First-principles data

A Ca substitutional on Ti in PZT 50/50 (Pb2ZrTiO6) (space group R3m) was studied in r²SCAN (remark: this charge state isn't settled), where its dNN(Ca–O) at q = +2 equals 2.18 Å, its off-center distance of the Ca dopant, charge state +2 equals 0.04 Å, its dNN(Ca–O) at q = -1 equals 2.21 Å, its off-center distance of the Ca dopant, charge state -1 equals 0.03 Å, its dNN(Ca–O) at q = -2 equals 2.20 Å and its off-center distance of the Ca dopant, charge state -2 equals 0.01 Å.
Ca on Ga's site in α-Ga2O3 (space group R-3c) was studied in DD-RSH-CAM (remark: this charge state isn't settled), where its dNN(Ca–O) at q = +3 equals 2.11 Å and its off-center distance of the Ca dopant, charge state +3 equals 0.26 Å.